1. MoO2Cl2 + SiH2I2 → MoO2ClI + SiH2ClI (gas-phase ligand exchange): ωB97X-D3(BJ) newly formed Mo–I bond distance in product 1 2.57 Å, Mo–I Mayer bond order in the first product (new bond) 1.12, Hirshfeld partial charge on the Mo atom of the first product 0.82 e, new Si–Cl bond length in the second product 2.04 Å, Si-Cl Mayer BO (bond formed, product 2) 1.18, Hirshfeld charge on Si in the second product 0.30 e
2. S substituting for Ru at the coincidence interface of RuAl(110) with Si-terminated 3C-SiC(111), one solute atom per 1.64 nm², matched at 13:20 surface cells, rotated by 16.1°, SiC strained by 0.8% and -1.3%: RPBE (remark: not checked against measurements; an idealized interface, with no sites tried inside the SiC) solute binding energy at the most stable site relative to a substitutional site in bulk RuAl, negative if bound -1.33 eV
3. diamond cubic Si in Fd-3m, S on Si's site next to interstitial H, charge +1, C3v symmetry, local vibrational mode: the 2nd highest of 2, a bend or wag of H across its bond to Si, 2-fold degenerate: HSE06 at r2SCAN's lattice ω_harm (64-site cell, 1 k-point) 835 1/cm
4. Cl/RuAl(110) with 16.0 Cl atoms nm⁻² adsorbed on the originally clean surface, reaction 1/2 Cl2(g) → Cl(surface), A = 1.00 nm² per surface cell: rev-vdW-DF2//r2SCAN+rVV10 (remark: r2SCAN+rVV10 missed its lab check; a rebuilt layer, which a real surface needn't reach; r2SCAN+rVV10's magnetism here may be an artefact) avg. reaction energy, zero to current coverage -1.73 eV, mean energy of reaction for raising the coverage from 12.0 per nm² to this value -1.23 eV
5. a free-standing (001) film of 4 cation layers cut from polar orthorhombic (Pca21) ZrO2, polar axis c, bare, faces named by its polarization as cut: r2SCAN on r2SCAN+rVV10 geometries (remark: not checked against measurements; the film left that phase as it relaxed, and what it became depends on the search) slab energy in excess of the bulk crystal divided by the total area of both surfaces 1.449 J/m2, E_rel (reference: bulk monoclinic P21/c) 653.7 meV per cation, vacuum level difference between the polar faces (positive minus negative) 0.00 eV
6. gas-phase DI channel e⁻ + SiH2FBr → 2e⁻ + SiHFBr⁺ + H: PBE0-D3(BJ)//ωB97X-D3(BJ) (remark: not checked against measurements) thermodynamic threshold (T = 0 K) 11.75 eV
7. amorphous InGaZnO4 with a low mass density of 4.75 g cm⁻³, In atom (bonded to 5 O at 2.01 to 2.27 Å), undefected host, quenched structure no. 4: HSE06 on r2SCAN geometries (remark: such values missed their lab check, which had only other elements; a learned potential made the glass) QCC C_Q for In-115 -205 MHz
8. an interstitial O2 molecule in amorphous Ga2O3, at a site beside a void where it rests at charge 0 as a triplet O2 molecule, with O bonded to no metal, and O bonded to no metal: DFT (r2SCAN) (remark: a learned potential made the glass; not checked against measurements, and a related check on crystals missed; one site in one model) correlation energy U including structural relaxation 0.06 eV
9. clean (10-10)-oriented GaN surface, reaction AlCl3(g) → AlCl2* + Cl* (dissociative adsorption; AlCl2 goes to the Ga atom and Cl to the N atom) at two bonded surface atoms (bare Ga and bare N), lateral cell area of 1.32 nm²: transition-state theory on r2SCAN+rVV10 (remark: this method missed its lab check on barriers) log10 of the rate constant in s⁻¹ from the adsorbed state at 700 °C -8.0, log10 of the rate constant in s⁻¹ from the adsorbed state at 900 °C -4.3, log10 of the rate constant in s⁻¹ from the adsorbed state at 1100 °C -1.8
10. clean tungsten (110) surface, Mo(CO)6 adsorbed on a full inhibitor layer of methanethiol (bound by MeSH → CH3S* + ½ H2; 8.1 per nm²), 1.48 nm² supercell, gas pressure 10 Pa: transition-state theory on optB88-vdW//r2SCAN+rVV10 (remark: not checked against measurements; with estimated vibrations) common logarithm of the fraction of sites occupied by the intact molecule at equilibrium at 250 °C, disregarding reactions -8.4
11. amorphous MoO3 with 4.1 OH per nm² (a model of molybdenum's native oxide), acetylacetone (enol) adsorbed, 1.46 nm² cell: ωB97M-V//r2SCAN+rVV10 (remark: not checked against measurements; a structure isn't fully relaxed; one patch of a glass that a learned potential made) molecular E_ads, negative for exothermic adsorption -1.01 eV
12. clean (010) face of orthorhombic NiSi (Pnma, shortest axis b), surface Si atom (bonded to 4 Ni and Si, and to C of the adsorbate; level with the adsorbate-free surface's top heavy atom) beside reacted MgCp2 (split into C5H5Mg (on Ni) and C5H5 (on Ni and Si)), at a coverage of 0.89/nm²: r2SCAN on r2SCAN+rVV10 geometries (remark: the thin slab distorts; the surface is metastable, as it has a lower form; other products may be lower) Si Bader charge (ground state) 0.91 e, Bader charge of Si with the core hole (hole charge included) -0.01 e
13. homogeneous gas reaction in which CuCl oxidatively adds CH4 to afford CuH(CH3)Cl: transition-state theory with Eckart tunneling on CCSD(T)//ωB97X-D3(BJ) (remark: the same calculation in ωB97M-V missed its lab check on rates; a large T1 diagnostic; needs a change of spin, so may be far slower; may be far slower at low pressure; a path in another spin may be far faster; its basis overbinds saddles with such heavy atoms, so the barrier is probably too low) log10 k (k in cm³ molecule⁻¹ s⁻¹, 100 °C, triplet path, high-pressure limit) -58.5, log10 k (k in cm³ molecule⁻¹ s⁻¹, 200 °C, triplet path, high-pressure limit) -48.4, log10 k (k in cm³ molecule⁻¹ s⁻¹, 300 °C, triplet path, high-pressure limit) -41.7, log10 k (k in cm³ molecule⁻¹ s⁻¹, 400 °C, triplet path, high-pressure limit) -36.9
14. SiCl2 adsorbed on Si-precovered Rh(111) with 15.9 Si atoms per nm², lateral cell area: 1.01 nm²: rev-vdW-DF2 q_ads (Bader) -0.04 e, work-function difference between the surface with and without the adsorbate 0.13 eV, highest harmonic vibrational frequency of the adsorbate 516 1/cm
15. gaseous CF3C(O)CCOH, 10 Pa in 100 Pa N2: unimolecular rate theory on CCSD(T)//PBE0-D3(BJ) (remark: the same calculation in ωB97M-V missed its lab check on main-group rates; faster routes may be missing) upper-limit log10 k_tot (k_tot in s⁻¹), single-step unimolecular dissociation, all channels, 100 °C -24.0, upper-limit log10 k_tot (k_tot in s⁻¹), single-step unimolecular dissociation, all channels, 200 °C -14.9, upper-limit log10 k_tot (k_tot in s⁻¹), single-step unimolecular dissociation, all channels, 300 °C -8.9, upper-limit log10 k_tot (k_tot in s⁻¹), single-step unimolecular dissociation, all channels, 400 °C -4.7, conservative (lower-bound) decomposition temperature, total one-step unimolecular rate of 0.01 s⁻¹ 490 °C
16. o-HfO2 in No. 29, Ta_Hf, total spin moment of 1 μB in the -4 charge state and 0 μB in the -5 charge state: HISS (remark: an unsure charge correction; the host itself traps this carrier about as well; this method missed its lab check) (5-/4-) thermodynamic transition level above the valence band edge 6.52 eV, (5-/4-) thermodynamic transition level below the conduction band edge 0.45 eV
17. aqueous [Ru(NH3)2(H2O)4]²⁺, octahedral, singlet: B3LYP-D4/C-PCM with 12 explicit outer waters average Ru–N(NH₃) bond distance 2.108 Å, average Ru–OH₂ bond length 2.180 Å, number of H-bonds donated to outer-shell waters 11, number of H-bonds accepted from outer-shell waters 3
18. zinc-blende Si0.5Ge0.5, Pt_Si, ordered-alloy cell, N↑ − N↓ equivalent to 2 μB with defect charge 0 and 1 μB with defect charge -1: hybrid DFT (HSE06) (remark: the same atoms are lower as another defect; the spin is unsure) generalised configuration coordinate offset ΔQ between the 0 and -1 charge states 3.48 amu^½ Å, ΔR_max between charge states 0 and -1 0.16 Å
19. w-AlN:La with La at 8.33% of cation sites, single-domain (0001) epitaxial film, -2% biaxial strain, alloy modeled by one Al44La4N48 SQS: DFT (LDA) (remark: the same calculation in r2SCAN+rVV10 missed its lab check) effective piezoelectric coefficient d33,f of a clamped film along the film normal 3.58 pm/V
20. Au in Fm-3m, jump of one solute Sn atom into a neighboring Au vacancy, 2.92 Å jump with fractional vector 0, 0.5, 0.5: LAK + a wind-force scattering model (remark: the same calculation in r2SCAN missed its lab check) electron-wind coefficient K = Z*_wind ρ for current along the jump (negative for a push along the electron flow) -366 uOhm cm
21. amorphous In-Zn oxide (In:Zn = 1:1), interstitial H (charge -1): DFT (r2SCAN) (remark: not checked against measurements; a learned potential made the glass; without the cell's charged background, about 0.2 eV higher per unit of positive charge; with the core hole its sign may differ; some sites may ionize in a larger cell; some sites include a lasting rearrangement of the glass; most sites probably have a lower form) average over 16 defect sites of the mean initial-state O 1s core-level binding-energy shift of O atoms within 4 Å of the defect, relative to the same atoms without the defect -0.08 eV, minimum over 16 defect sites of the mean initial-state O 1s core-level binding-energy shift of O atoms within 4 Å of the defect, relative to the same atoms without the defect -0.20 eV, initial-state O 1s ⟨E_B(with defect) − E_B(without defect)⟩ over the same O atoms within 4 Å of the defect (maximum of 16 sites) 0.03 eV
22. Al in place of one Rh atom 0.2 Å below the Al/Rh-terminated RhAl(110) surface: BEEF-vdW on rescaled rev-vdW-DF2 geometries (remark: the same calculation in rev-vdW-DF2 missed its lab check on pure metals; reference state: run without spin, though it may be magnetic) segregation energy relative to the equivalent site 4.3 Å below the surface (negative if this site is favored) -1.47 eV
23. gas-phase dissociative attachment (e + IrCl(OH) → OH + IrCl⁻): PBE0-D3(BJ)//ωB97X-D3(BJ) (remark: not checked against measurements; a ground state's spin is unsure) thermodynamic threshold (T = 0 K) 1.96 eV
24. outward diffusion of O at the Cu(111) surface, 2.0 O atoms/nm², from its most stable site up to 2.15 Å deep to that on the surface: RPBE on rescaled rev-vdW-DF2 geometries overall activation energy (no ZPE) 0.00 eV